Calculated properties

borophosphosilicate glass with three B and two P to 14 Si (modelled as Si28B6P4O75), reaction B-O + H2 → B-H + H-O of one molecule with one B-O bond, at one 1.35 Å bond picked for a low transition state, with the attacked B bonded to 3 O, and the leaving O to 1 B and 1 Si at an angle of 134° to the bond / PBE0-D3(BJ) on r2SCAN+rVV10 geometries (remark: the glass is a bond-switching model; the attacked bond doesn't fully break) / calculated zone-centre energy gap of the cell at the product geometry 7.31 eV
reaction Ru(CH2CHCHCH2)(PhEt)* + O* → Ru(PhEt)* + CH2CHCHCH2O* on Ru(0001), PhEt: ethylbenzene / harmonic transition-state theory on RPBE//rev-vdW-DF2 (remark: only an estimate, as no saddle converged) / log10 of the forward rate constant in s⁻¹ at 200 °C, per site at unit coverages -9.1 / log10 of the forward rate constant in s⁻¹ at 300 °C, per site at unit coverages -5.2 / log10 of the forward rate constant in s⁻¹ at 400 °C, per site at unit coverages -2.5 / log10 of the reverse rate constant in s⁻¹ at 300 °C, per site at unit coverages -8.9